When La5Sn3 (space group P63/mcm) is calculated with PBE, the average volume per atom is 34.5 Å³ per atom.
When ScGe2SbTe5 (space group P3m1) is calculated with PBE0, the calculated direct band gap is 1.258 eV.
When Mg1 O3 Sn2 (space group P4/nmm) (under biaxial strain of -0.75% in the (001) plane) is calculated with rev-vdW-DF2, the unit-cell edge length a is 3.886 Å, the c lattice constant is 13.89 Å, the ρ is 4.903 g/cc, the mean nearest-neighbor separation is 2.156 Å, the shortest bond length from Mg to its first coordination sphere is 1.954 Å and the longest center-to-vertex distance in the Mg coordination polyhedron is 1.954 Å.
When Co3 Ni1 Si4 (space group R3) (under 12 GPa) is calculated with PBEsol, the N(E) within ~0.2 eV of EF is 0.384 states/eV per atom.